compound; space group; system; functional; remark; total energy with respect to the ferromagnetically initialised solution [meV per Fe atom]
Fe₄N₃; I4/mmm; ISPIN = 1; RPA@PBEsol; doubtful: it includes the strain energy of another functional's geometry; 228.4
CsFeI₃; P6₃/mmc; AFM, alternating (0001) planes; WC; doubtful: it includes the strain energy of another functional's geometry; 36.22
LaFe₄Al₈; I4/mmm; ISPIN = 1; DFT-LDA; doubtful: it includes the strain energy of another functional's geometry; 44.17
ordered FeIn₀.₅Ga₁.₅Se₄; C2; AFM, alternating (001) planes; MS-PBEl; doubtful: it includes the strain energy of another functional's geometry; -14.93
Fe₁₂GaGe₃; Imm2; ISPIN = 1; SOGGA; doubtful: it includes the strain energy of another functional's geometry; 240.2
Zr₄FeN₂; Cmcm; ISPIN = 1; hybrid DFT (HSE06); doubtful: it includes the strain energy of another functional's geometry; 435.2
CdFeC2O6; R-3; no spin; DFT (PBEsol); doubtful: the cells may be in different spin or electronic states, so their differences needn't come from the stated change; 586.8
Cd₃Y₄Fe₂; P2/m; AFM, alternating (010) planes; DFT (PBEsol); doubtful; 45.42
Fe₃Pd₅; Cmmm; AFM, alternating (100) planes; vdW-DF-cx; doubtful: it includes the strain energy of another functional's geometry; 24.41
YFe₂Al₂; I4/mmm; ISPIN = 1; AM05; doubtful: it includes the strain energy of another functional's geometry; 20.76
FeAu; R-3m; no spin; WC; doubtful: it includes the strain energy of another functional's geometry; 689.0
L12 FePd₃; -; AFM, alternating (110) planes; DFT-LDA; doubtful: it includes the strain energy of another functional's geometry; 35.63